Computed values

orthorhombic Y8Si11 (Imm2, no. 44) / r2SCAN (remark: with most of the surface rearranged) / elongation ratio of the Wulff shape: 1.07 / equilibrium morphology flatness: 1.14 / Wulff area fraction of the main facet family: 44 % / weighted surface energy of the Wulff shape: 1.11 J/m2 / formation energy E_f of 5 nm NPs: -0.602 eV/atom / Wulff crystal sphericity: 0.93
cubic Hf7Te (Fm-3m, no. 225) / r2SCAN / elongation ratio of the Wulff shape: 1 / equilibrium morphology flatness: 1 / Wulff area fraction of the main facet family: 47 % / weighted surface energy of the Wulff shape: 1.59 J/m2 / formation energy E_f of 5 nm NPs: 0.189 eV/atom / Wulff crystal sphericity: 0.95
rhombohedral Na3Pd4H9 (R-3m, no. 166) / r2SCAN / elongation ratio of the Wulff shape: 1.07 / equilibrium morphology flatness: 1 / Wulff area fraction of the main facet family: 41 % / weighted surface energy of the Wulff shape: 0.65 J/m2 / formation energy E_f of 5 nm NPs: -0.203 eV/atom / Wulff crystal sphericity: 0.93
Y2OsC2 (Pnma) / r2SCAN / elongation ratio of the Wulff shape: 1.12 / equilibrium morphology flatness: 1.01 / Wulff area fraction of the main facet family: 33 % / weighted surface energy of the Wulff shape: 1.545 J/m2 / formation energy E_f of 5 nm NPs: -0.293 eV/atom / Wulff crystal sphericity: 0.92
Ba(NO3)Cl (Pnma) / r²SCAN+rVV10 / elongation ratio of the Wulff shape: 1.05 / equilibrium morphology flatness: 1.07 / Wulff area fraction of the main facet family: 30 % / weighted surface energy of the Wulff shape: 0.45 J/m2 / formation energy E_f of 5 nm NPs: -1.642 eV/atom / Wulff crystal sphericity: 0.939
tetragonal Ca5Sn2Bi (I4/mcm, no. 140) / r²SCAN+rVV10 / elongation ratio of the Wulff shape: 1 / equilibrium morphology flatness: 1.131 / weighted surface energy of the Wulff shape: 0.80 J/m2 / formation energy E_f of 5 nm NPs: -0.679 eV/atom / Wulff crystal sphericity: 0.97
cubic Er4RuHg (F-43m, no. 216) / r²SCAN+rVV10 / elongation ratio of the Wulff shape: 1 / equilibrium morphology flatness: 1 / Wulff area fraction of the main facet family: 31 % / weighted surface energy of the Wulff shape: 1.39 J/m2 / formation energy E_f of 5 nm NPs: -0.202 eV/atom / Wulff crystal sphericity: 0.98
perovskite-type YRh3B (Pm-3m) / r2SCAN / elongation ratio of the Wulff shape: 1 / equilibrium morphology flatness: 1 / Wulff area fraction of the main facet family: 41 % / weighted surface energy of the Wulff shape: 2.224 J/m2 / formation energy E_f of 5 nm NPs: -0.576 eV/atom / Wulff crystal sphericity: 0.96
orthorhombic Ca3Sb2O (Cmcm, no. 63) / r²SCAN+rVV10 / elongation ratio of the Wulff shape: 1.03 / equilibrium morphology flatness: 1.17 / Wulff area fraction of the main facet family: 28 % / weighted surface energy of the Wulff shape: 0.75 J/m2 / formation energy E_f of 5 nm NPs: -1.612 eV/atom / Wulff crystal sphericity: 0.94
spinel CuHf2S4 / r²SCAN+rVV10 (remark: with most of the surface rearranged) / elongation ratio of the Wulff shape: 1 / equilibrium morphology flatness: 1 / weighted surface energy of the Wulff shape: 0.927 J/m2 / formation energy E_f of 5 nm NPs: -1.376 eV/atom
SrAuAs (P63/mmc) / r²SCAN+rVV10 / elongation ratio of the Wulff shape: 1 / equilibrium morphology flatness: 1.094 / Wulff area fraction of the main facet family: 40 % / weighted surface energy of the Wulff shape: 0.91 J/m2 / formation energy E_f of 5 nm NPs: -0.880 eV/atom / Wulff crystal sphericity: 0.95
monoclinic PdSnAs (P21/c, no. 14) / r²SCAN+rVV10 / elongation ratio of the Wulff shape: 1.04 / equilibrium morphology flatness: 1.143 / Wulff area fraction of the main facet family: 22 % / weighted surface energy of the Wulff shape: 1.11 J/m2 / formation energy E_f of 5 nm NPs: -0.185 eV/atom / Wulff crystal sphericity: 0.93
orthorhombic Ti3ZnO (Cmcm, no. 63) / r²SCAN+rVV10 / elongation ratio of the Wulff shape: 1.04 / equilibrium morphology flatness: 1.03 / Wulff area fraction of the main facet family: 28 % / weighted surface energy of the Wulff shape: 2.27 J/m2 / formation energy E_f of 5 nm NPs: -1.097 eV/atom / Wulff crystal sphericity: 0.95
orthorhombic CaCuGe2 (Cmcm, no. 63) / r2SCAN / elongation ratio of the Wulff shape: 1.24 / equilibrium morphology flatness: 1.12 / weighted surface energy of the Wulff shape: 0.82 J/m2 / formation energy E_f of 5 nm NPs: -0.321 eV/atom / Wulff crystal sphericity: 0.93
orthorhombic Zr2CdIn (Cmmm, no. 65) / r2SCAN / elongation ratio of the Wulff shape: 1.1 / equilibrium morphology flatness: 1.01 / weighted surface energy of the Wulff shape: 1.49 J/m2 / formation energy E_f of 5 nm NPs: -0.046 eV/atom / Wulff crystal sphericity: 0.94
Ti3GaC2 MAX phase / r2SCAN / elongation ratio of the Wulff shape: 1.14 / equilibrium morphology flatness: 1 / Wulff area fraction of the main facet family: 44 % / weighted surface energy of the Wulff shape: 2.27 J/m2 / formation energy E_f of 5 nm NPs: -0.693 eV/atom / Wulff crystal sphericity: 0.91
tetragonal NbSe4 (P4/mcc, no. 124) / r²SCAN+rVV10 / elongation ratio of the Wulff shape: 2.15 / equilibrium morphology flatness: 1 / Wulff area fraction of the main facet family: 58 % / weighted surface energy of the Wulff shape: 0.29 J/m2 / formation energy E_f of 5 nm NPs: -0.560 eV/atom / Wulff crystal sphericity: 0.85
Dion–Jacobson CsBa2Nb3O10 / r2SCAN / elongation ratio of the Wulff shape: 1 / equilibrium morphology flatness: 3.01 / Wulff area fraction of the main facet family: 60 % / weighted surface energy of the Wulff shape: 0.475 J/m2 / formation energy E_f of 5 nm NPs: -2.978 eV/atom / Wulff crystal sphericity: 0.74
CeIr2 (Fd-3m) / r2SCAN / elongation ratio of the Wulff shape: 1 / equilibrium morphology flatness: 1 / weighted surface energy of the Wulff shape: 1.821 J/m2 / formation energy E_f of 5 nm NPs: -0.571 eV/atom / Wulff crystal sphericity: 0.98
Zr3Fe4Si4 (Immm) / r2SCAN / elongation ratio of the Wulff shape: 1.04 / equilibrium morphology flatness: 1.116 / Wulff area fraction of the main facet family: 41 % / weighted surface energy of the Wulff shape: 2.02 J/m2 / formation energy E_f of 5 nm NPs: -0.386 eV/atom / Wulff crystal sphericity: 0.95
orthorhombic Nb3Ir5 (Cmmm, no. 65) / r2SCAN / elongation ratio of the Wulff shape: 1.01 / equilibrium morphology flatness: 1.01 / weighted surface energy of the Wulff shape: 2.60 J/m2 / formation energy E_f of 5 nm NPs: -0.259 eV/atom / Wulff crystal sphericity: 0.94
Zr2RuOs (Fm-3m) / r2SCAN / elongation ratio of the Wulff shape: 1 / equilibrium morphology flatness: 1 / Wulff area fraction of the main facet family: 50 % / weighted surface energy of the Wulff shape: 2.494 J/m2 / formation energy E_f of 5 nm NPs: -0.342 eV/atom / Wulff crystal sphericity: 0.96
rhombohedral Ba3W2O9 (R-3c, no. 167) / r²SCAN+rVV10 / elongation ratio of the Wulff shape: 1 / equilibrium morphology flatness: 1.325 / Wulff area fraction of the main facet family: 67 % / weighted surface energy of the Wulff shape: 0.68 J/m2 / formation energy E_f of 5 nm NPs: -2.895 eV/atom / Wulff crystal sphericity: 0.89
LaVGe3 (P63/mmc) / r²SCAN+rVV10 / elongation ratio of the Wulff shape: 1.01 / equilibrium morphology flatness: 1 / weighted surface energy of the Wulff shape: 1.48 J/m2 / formation energy E_f of 5 nm NPs: -0.445 eV/atom / Wulff crystal sphericity: 0.98